Calculated properties

crystal & space group & system & theory & remark & result \\
\hline
tetragonal FeCo$_{2}$Ni$_{2}$ & I4mm, No. 107 & substitutional Au impurity at the Ni site (next to 4 Fe and 8 Ni), Au doping level: 25% & PBEsol+SOC & - & mean density of states in a window of roughly ±0.4 eV centred on E$_{F}$ 1.033 states/eV per atom; total spin moment per cell 13.45 μ_B; largest atomic spin magnetic moment 2.652 μ_B; maximum absolute local orbital moment 0.070 μ_B \\
(010) monoclinic Ba$_{3}$Ag$_{4}$Sn$_{2}$ surface & C2/m, No. 12 & film thickness 9.6 Å & LDA & doubtful: it includes the strain energy of another functional's geometry & surface energy per unit area 0.86 J m-2 \\
orthorhombic Fe$_{3}$Co$_{2}$Pt$_{4}$Ni & Pmm2, No. 25 & - & PBEsol & - & polycrystalline longitudinal elastic wave velocity v$_{l}$ 5.089 km s⁻¹; transverse acoustic velocity v$_{T}$ in polycrystalline form 2.726 km s⁻¹; Debye temperature from elastic constants 387.8 K \\
tetragonal BiAlPt₂Zr₂(110) surface & I4̄2d, no. 122 & 6.7 Å thin film & HSE06 & doubtful: it includes the strain energy of another functional's geometry & surface energy per unit area 1.76 J m-2 \\
rhombohedral Hf$_{4}$Ti$_{4}$C$_{5}$ & R3m, No. 160 & substitutional P impurity at the C site (site 3 of 3), 1/10 substitution & HSE06 & - & mean density of states in a window of roughly ±0.4 eV centred on E$_{F}$ 0.310 states/eV per atom \\
rhombohedral CaAgSeCl & R$\bar{3}$m, No. 166 & substitutional Pb impurity at the Ag site, 1/8 substitution & r2SCAN+D3(BJ) & - & a-axis length 4.238 Å; c 38.21 Å; mean distance between the dopant and its 7 nearest neighbours 2.998 Å; change in average atomic volume 2.504 % \\
rhombohedral Ca$_{2}$MnRh$_{3}$ & R$\bar{3}$m, No. 166 & neutral Mn-on-Rh antisite defect, 36-site supercell & HSE06 & - & mean density of states in a window of roughly ±0.4 eV centred on E$_{F}$ 0.353 states/eV per atom; DOS spin polarization near E$_{F}$ -0.03 %; total spin moment per cell 4.403 μ_B; largest atomic spin magnetic moment 4.181 μ_B \\
orthorhombic Ag$_{4}$Zn$_{2}$Al & Cmmm, No. 65 & neutral Zn-on-Al antisite defect, supercell size: 28 atoms, reference: pure elements & PET-OMat-S (machine-learned potential) & - & defect formation enthalpy ΔH$_{f}$ 0.14 eV \\
B1 lead(II) telluride & - & substitutional Sn impurity at the Pb site, 1/16 substitution & r²SCAN & - & a-axis length 6.528 Å; mean distance between the dopant and its 6 nearest neighbours 3.226 Å; change in average atomic volume -0.423 % \\
monoclinic FeMo$_{3}$B$_{4}$ & Pm, No. 6 & - & BEEF-vdW & - & magnetic moment per atom 0.23 μB per atom \\
hexagonal SmAgPb & P6$_{3}$mc, No. 186 & - & PBEsol+SOC & - & calculated electronic band gap 0.00 eV \\
(110) tetragonal Y$_{5}$Ru$_{4}$Ni surface & P4/mmm, No. 123 & film thickness 9.5 Å & r²SCAN & - & surface energy per unit area 1.66 J m-2 \\
(11$\bar{2}$0) rhombohedral AcGaF$_{6}$ surface & R$\bar{3}$m, No. 166 & film thickness 10.7 Å & PBEsol & - & surface energy per unit area 0.32 J m-2 \\
monoclinic Na$_{2}$Te$_{3}$Mo$_{3}$O$_{16}$ & C2, No. 5 & neutral O vacancy (site 6 of 8), 24-site supercell & r2SCAN+rVV10 & - & total spin moment per cell 0.000 μ_B \\
monoclinic Sr$_{2}$PbSn$_{3}$Se$_{9}$ & C2, No. 5 & - & PBEsol & - & mean Pb–neighbor distance (7 nearest neighbors) 3.213 Å; mean Sr–neighbor distance (7 nearest neighbors) 3.199 Å \\
(100) tetragonal Ba$_{2}$MgS$_{2}$I$_{2}$ surface & I4/mmm, No. 139 & film thickness 9.9 Å & HISS & - & calculated electronic band gap 3.97 eV \\
(100) tetragonal TaPd$_{8}$ surface & I4/mmm, No. 139 & film thickness 12.4 Å & PBEsol & - & vacuum work function 4.83 eV \\
(101) tetragonal PtCu$_{6}$ surface & I4/mmm, No. 139 & film thickness 8.0 Å & PBEsol & - & surface energy per unit area 2.00 J m-2 \\
trigonal HfPtS$_{2}$Se$_{2}$ & P$\bar{3}$m1, No. 164 & substitutional Br impurity at the Se site, 1/8 substitution & r2SCAN+rVV10 & - & substitutional energy 0.62 eV \\
monoclinic Mo$_{4}$S$_{5}$Te$_{3}$ & Pm, No. 6 & neutral Te-on-S antisite defect (site 5 of 5), supercell size: 24 atoms, reference: pure elements & N12 & doubtful: it includes the strain energy of another functional's geometry & defect formation enthalpy ΔH$_{f}$ 0.59 eV \\
hexagonal vanadium(IV) sulfide (VS$_{2}$) & P6$_{3}$mc, No. 186 & substitutional Bi impurity at the vanadium site, 1/8 substitution & r2SCAN+rVV10 & - & substitutional energy 3.79 eV \\
tetragonal In$_{4}$Ga$_{3}$AlSe$_{8}$ & P$\bar{4}$2m, No. 111 & substitutional Hg impurity at the In site, 1/8 substitution & r²SCAN & - & mean density of states in a window of roughly ±0.4 eV centred on E$_{F}$ 0.187 states/eV per atom \\
(010) monoclinic BaCuCrTe$_{3}$ surface & P2$_{1}$/m, No. 11 & film thickness 8.4 Å & r2SCAN+rVV10 & doubtful: it includes the strain energy of another functional's geometry & surface energy per unit area 0.62 J m-2 \\
tetragonal BaSr$_{3}$Pd & I4mm, No. 107 & - & PBEsol & - & second-order elastic constant C$_{33}$ 21.72 GPa; second-order elastic constant C$_{44}$ 9.53 GPa; Voigt-Reuss-Hill Poisson ratio ν$_{VRH}$ 0.229; polycrystalline longitudinal elastic wave velocity v$_{l}$ 2.804 km s⁻¹; transverse acoustic velocity v$_{T}$ in polycrystalline form 1.663 km s⁻¹; Debye temperature from elastic constants 154.3 K \\